Crystal; Theory; Remark; Result
magnesium fluoride (110) (P42/mnm) on iron trigallide (001) (P42/mnm); r2SCAN+rVV10; -; "work of separation 0.44 J/m²; shortest distance across 2.09 Å; interface dipole -0.19 eV"
LuIr2(100) (Fd-3m) on antimony trisulfide (100) (Pnma); r2SCAN+rVV10; this method failed a lab check: work of separation; work of separation 2.36 J/m²
Pmn21 WTe2(001) on Pm-3m TiRu(110); r2SCAN+rVV10; -; "work of separation 1.68 J/m²; shortest distance across 2.53 Å; contact potential -0.16 eV"
zirconia(001) (P42/nmc) on CaZnF4(001) (I41/a); r2SCAN+rVV10; -; "work of separation 1.98 J/m²; shortest distance across 2.06 Å; interface dipole -0.19 eV"
P-3m1 Ta2C(01-11) on Ia-3 La2O3(110); r2SCAN+rVV10; this method failed a lab check: work of separation; work of separation 1.59 J/m²
indium nitride (11-20) (P63mc) on magnesium silicon arsenide (101) (I-42d); r2SCAN+rVV10; -; "work of separation 1.40 J/m²; shortest distance across 1.93 Å; interface dipole -0.06 eV"
rhodium monotelluride (10-10) (P63/mmc) on divanadium carbide (110) (Pbcn); r2SCAN+rVV10; -; "work of separation 3.96 J/m²; shortest distance across 2.42 Å; contact potential 0.98 eV"
Pm-3m TaIr3(100) on Fd-3m Co3O4(100); r2SCAN+rVV10; this method failed a lab check: work of separation; work of separation 4.61 J/m²